{"compound": "Fe47CuGe16", "space_group": "I4/mmm", "method": "r2SCAN", "maximum atomic magnetic moment μ_max [μB]": 2.78, "J_s [T]": 1.82, "absolute DOS spin polarization at E_F [%]": 7, "magnetic energy difference ΔE = E_other − E_FM (lowest-energy other order) [meV per magnetic atom]": 67}
{"compound": "Zr4Cu2O", "space_group": "Fd-3m", "method": "r2SCAN", "maximum atomic magnetic moment μ_max [μB]": 0.14, "J_s [T]": 0.12, "absolute DOS spin polarization at E_F [%]": 14, "magnetic energy difference ΔE = E_other − E_FM (lowest-energy other order) [meV per magnetic atom]": 15}
{"compound": "CrTi7O8(SO4)8", "space_group": "P1", "method": "r2SCAN", "remark": "the magnetic order is undecided", "maximum atomic magnetic moment μ_max [μB]": 1.52, "J_s [T]": 0.03, "magnetic energy difference ΔE = E_other − E_FM (lowest-energy other order) [meV per magnetic atom]": 0.0}
{"compound": "Th6MnHg2", "space_group": "P-62m", "method": "r2SCAN", "maximum atomic magnetic moment μ_max [μB]": 2.62, "J_s [T]": 0.07, "absolute DOS spin polarization at E_F [%]": 1, "magnetic energy difference ΔE = E_other − E_FM (lowest-energy other order) [meV per magnetic atom]": 20}
{"compound": "Cs8Cd7In8MoF48", "space_group": "Cm", "method": "r2SCAN", "remark": "the magnetic order is undecided", "maximum atomic magnetic moment μ_max [μB]": 1.69, "J_s [T]": 0.03, "absolute DOS spin polarization at E_F [%]": 1, "magnetic energy difference ΔE = E_other − E_FM (lowest-energy other order) [meV per magnetic atom]": 0.0}
{"compound": "Sr16Mn7GeMo8O48", "space_group": "P-1", "method": "r2SCAN+U", "maximum atomic magnetic moment μ_max [μB]": 4.17, "J_s [T]": 0.06, "magnetic energy difference ΔE = E_other − E_FM (lowest-energy other order) [meV per magnetic atom]": -12}
{"compound": "Ti2Ni3Ge", "space_group": "P63/mmc", "method": "r2SCAN", "maximum atomic magnetic moment μ_max [μB]": 0.65, "J_s [T]": 0.28, "absolute DOS spin polarization at E_F [%]": 51, "magnetic energy difference ΔE = E_other − E_FM (lowest-energy other order) [meV per magnetic atom]": 13}
{"compound": "Hf2Mn3Ni", "space_group": "R-3m", "method": "r2SCAN", "maximum atomic magnetic moment μ_max [μB]": 3.13, "J_s [T]": 0.97, "absolute DOS spin polarization at E_F [%]": 8, "magnetic energy difference ΔE = E_other − E_FM (lowest-energy other order) [meV per magnetic atom]": 14}
{"compound": "Ti3NbO8", "space_group": "P2/m", "method": "r2SCAN", "remark": "the magnetic order is undecided", "maximum atomic magnetic moment μ_max [μB]": 0.11, "J_s [T]": 0.05, "absolute DOS spin polarization at E_F [%]": 64, "magnetic energy difference ΔE = E_other − E_FM (lowest-energy other order) [meV per magnetic atom]": 2}
{"compound": "Al7W8TcO32", "space_group": "Cm", "method": "r2SCANh", "remark": "the magnetic order is undecided", "maximum atomic magnetic moment μ_max [μB]": 1.51, "J_s [T]": 0.05}
{"compound": "CoGa35N36", "space_group": "P3m1", "method": "r2SCANh", "remark": "the magnetic order is undecided", "maximum atomic magnetic moment μ_max [μB]": 2.78, "J_s [T]": 0.06}
{"compound": "Ni(VO)2(PO4)2·4H2O", "space_group": "I4/m", "method": "r2SCAN+U", "remark": "the magnetic order is undecided", "maximum atomic magnetic moment μ_max [μB]": 1.72, "J_s [T]": 0.18, "magnetic energy difference ΔE = E_other − E_FM (lowest-energy other order) [meV per magnetic atom]": 0.0}